Computed values

r2SCAN+rVV10 predicts that the band of the scissor of CH2 bonded to two C (2 modes per cell) at the reacting site after the step Ru(chd)(CO)3 → Ru(chd)(CO)2* + CO (chd = 1,3-cyclohexadiene) on β-phase Si<sub>3</sub>N<sub>4</sub> (0001) surface with areal densities of 6.0 NH<sub>2</sub>/nm² and 6.0 NH/nm² (supercell cross-section 1.5 nm²) (remark: such values missed their lab check in r2SCAN+rVV10; the product may have lower forms) has a harmonic freq. (intensity-weighted avg.) of 1501 cm-1 and a harmonic freq. (deuterated, H → D) of 1100 cm-1.
r2SCAN+rVV10 predicts that the band of the bend of OH bonded to Ga and Mo (one mode per cell) at the reacting site before the step O-MoO2Cl* + H2O → O-MoO2(OH)* + HCl (earlier: MoO2Cl2 binds at O-H and loses Cl as HCl) on amorphous InGaZnO4 with 6.9 OH per nm² (1.2 nm² cell) (remark: such values missed their lab check in r2SCAN+rVV10; one small patch, and a learned potential made the glass) has a harmonic vibrational wavenumber ν̃ of 903 cm-1 and a harmonic freq. (deuterated, H → D) of 693 cm-1.